{"formula": "Mo(cyclo-C(CH₂CH₂)CHCHCHCH)* → Mo* + cyclo-C(CH₂CH₂)CHCHCHCH* on Mo(110)", "xc": "harmonic transition-state theory on r²SCAN+rVV10//rev-vdW-DF2", "remark": "the same calculation in rev-vdW-DF2 missed its lab check on barriers; an adsorbate's ring lies on the surface, and has nearly left its metal; the barrier may be far too high, as the path may not begin at the reactant's lowest pose", "log₁₀ of the forward rate constant kf (s⁻¹) at 200 °C": 6.7, "log₁₀ of the forward rate constant kf (s⁻¹) at 300 °C": 7.8, "log₁₀ of the forward rate constant kf (s⁻¹) at 400 °C": 8.5}
{"formula": "reaction Rh(acac)(cod)* + O* → Rh(cyclo[CH2CH2CHCHCH2CHCHCH])(acac)* + OH* on Rh(100)", "case": "acac: acetylacetonate, cod: 1,5-cyclooctadiene", "xc": "harmonic transition-state theory on rev-vdW-DF2", "remark": "this method missed its lab check on barriers", "log10 of the forward rate constant in site⁻¹ s⁻¹ at 200 °C and unit coverages": 0.1, "log10 of the forward rate constant in site⁻¹ s⁻¹ at 300 °C and unit coverages": 2.3, "log10 of the forward rate constant in site⁻¹ s⁻¹ at 400 °C and unit coverages": 3.9, "log10 of the backward rate constant in site⁻¹ s⁻¹ at 300 °C and unit coverages": 0.0}
{"formula": "reaction Ru(PhEt)(chd)* + O* → Ru(chd)* + cyclo[C(CH2CH3)CH(O)CHCHCHCH]* on Ru(10-15) precovered with 5.9 O per nm²", "case": "1.69 nm² cell, PhEt: ethylbenzene, chd: 1,3-cyclohexadiene", "xc": "harmonic transition-state theory on RPBE//rev-vdW-DF2", "remark": "a bond is so stretched that an adsorbate may be little more than its pieces; the layer rearranges into a higher form than its reference, and a lower one may exist; the search may have missed a lower arrangement of the layer; the barrier may be too low, as DFT didn't follow the whole path; only an estimate, as no saddle converged; may be too fast, as any rise to the separated fragments isn't counted", "log10 of the forward rate constant in site⁻¹ s⁻¹ at 200 °C and unit coverages": -1.8, "log10 of the forward rate constant in site⁻¹ s⁻¹ at 300 °C and unit coverages": 0.9, "log10 of the forward rate constant in site⁻¹ s⁻¹ at 400 °C and unit coverages": 2.8}
{"formula": "the reaction CHCCCHCCO* → CHCCCHC* + CO* on Ir(100)", "xc": "harmonic transition-state theory on optB88-vdW//rev-vdW-DF2", "remark": "the same calculation in rev-vdW-DF2 missed its lab check on barriers", "log₁₀ of the forward rate constant kf (s⁻¹) at 200 °C": 7.8, "log₁₀ of the forward rate constant kf (s⁻¹) at 300 °C": 8.8, "log₁₀ of the forward rate constant kf (s⁻¹) at 400 °C": 9.6, "log10 of the backward rate constant in site⁻¹ s⁻¹ at 300 °C and unit coverages": 4.3}